DFT results

r2SCAN+D3(BJ) predicts that MoSTe in R3m (+1% uniaxial strain along [1-100]) (remark: without LO-TO splitting) has a highest zone-center phonon frequency of 417 cm⁻¹. DFT-PBEsol gives HfPtSi in Pnma (+1% biaxial strain in the (001) plane) an energy relative to the unstrained cell of 3.526 meV/atom and a mean in-plane stress, positive in tension of 3.581 GPa.